| Crystal | Symmetry | Method | Result |
|---|---|---|---|
| Cd2Pd3Si | R-3m, no. 166 | r2SCAN+rVV10 | electronic DOS in a window of about ±0.4 eV centered on the Fermi energy 0.271 states/eV per atom |
| BaHfN2 | P4/nmm, no. 129 | r2SCAN meta-GGA | arithmetic mean of the Voigt and Reuss shear moduli 45.30 GPa; aggregate Young's modulus Y (VRH) 120.0 GPa; single-crystal elastic constant C11 177.6 GPa; single-crystal elastic constant C12 127.8 GPa; single-crystal elastic constant C13 76.13 GPa |
| AgInC4N4 | P-43m, no. 215 | B3PW91 | computed minimum direct energy gap 6.139 eV |
| Ag2ZnSiS4 | I-4 | r2SCAN+SOC | me* 0.22 m0 |